Simulation summary

crystal, symmetry, system, functional, remark, result
intact Si–O bond close to the interface between amorphous SiO2 and the amorphous InGaZnO4 beneath it (model 2), -, "2.1 Å into the amorphous SiO2 from interface 1, total charge 0, reaction: Si-O + NH3 → Si-NH2 + H-O", HSE06, one path at one site in one model; may include a change elsewhere in the stack; not checked against measurements, energy change from the isolated neutral site and gaseous NH3 to the initial state 0.20 eV; transition-state energy relative to the isolated neutral site and gas-phase NH3 2.06 eV; formation energy of the final state from the neutral site and gas-phase NH3 0.82 eV
gas-phase dissociation BMe(OH) → BMe + OH, -, -, CCSD(T)//ωB97X-D3(BJ), not checked against measurements, D_0 5.05 eV
amorphous InGaZnO4 of low density (4.75 g/cm³), -, "O atom (bonded to 1 In and 2 Zn; 3.54 Å from the defect) at an O vacancy holding one H (charge -1; as H on metal; the missing O was bonded to 2 In and 1 Zn; nearest metals In at 1.4 Å, In at 2.4 Å, Zn at 2.6 Å, Ga at 3.1 Å and In at 3.7 Å)", HSE06 on r2SCAN geometries, "such values missed their lab check; a learned potential made the glass; metals trap two of the electrons, and in HSE06 such forms are almost never as stable as charge +1", nuclear quadrupole coupling constant C_Q of ¹⁷O -4.75 MHz
amorphous In-Ga oxide (In:Ga = 1:5), -, "O atom (bonded to 3 Ga; 2.60 Å from the defect) at an O vacancy holding two H (charge +2; as one H on metal and a hydroxyl; the missing O was bonded to 3 Ga; nearest metals Ga at 2.0 Å, Ga at 2.2 Å, Ga at 2.6 Å, Ga at 3.2 Å and Ga at 3.4 Å)", r2SCAN, such values missed their lab check; a learned potential made the glass, nuclear quadrupole coupling constant C_Q of ¹⁷O 5.59 MHz; EFG tensor asymmetry 0.69
hexagonal AlN (aluminum nitride), "P6_3mc, hexagonal", "Si on Al's site at the threading mixed (a+c) dislocation, b = 1/3⟨11-23⟩, line direction [0001], slip plane (1-100), lowest-energy core found, one defect every 10.0 Å along the line", r2SCAN, not checked against measurements, "+1/-1 charge-state transition energy at the dislocation core, referenced to the bulk valence band edge 2.96 eV"
the gas-phase dissociative ionization e⁻ + AlCl2(NMe3) → AlCl(NMe3)⁺ + Cl + 2 e⁻, -, -, PBE0-D3(BJ)//ωB97X-D3(BJ), not checked against measurements, thermochemical onset at 0 K 10.61 eV
amorphous Si3N4 with 4.3×10¹⁴ cm⁻² NH2 and 4.3×10¹⁴ cm⁻² NH, -, "WCl5 adsorbed on a full inhibitor layer of acetylacetone (enol) (bound by Hacac + NH2* → C5H7O2* + NH3; 3.4 per nm²), less one molecule per cell,, surface cell area 1.16 nm²", transition-state theory on rev-vdW-DF2//r2SCAN+rVV10, not checked against measurements; one patch of a glass that a learned potential made; the slab has a lower form; with estimated vibrations, Arrhenius desorption activation energy of the intact molecule at 400 °C 1.63 eV; log10 of the rate constant for non-dissociative desorption in s⁻¹ at 250 °C 3.3; log10 of the rate constant for non-dissociative desorption in s⁻¹ at 400 °C 6.8; log10 of the rate constant for non-dissociative desorption in s⁻¹ at 550 °C 9.0
wurtzite-type AlN with magnesium substituted on 8.33% and zirconium on 8.33% of the cation sites, -, "(0001) film, ε_xx = ε_yy = +1%, single SQS cell (Al40Mg4Zr4N48), single ferroelectric domain", LDA, the same calculation in r2SCAN+rVV10 missed its lab check, "piezoelectric charge constant d33,f of a clamped film, perpendicular to the film plane 9.17 pm/V"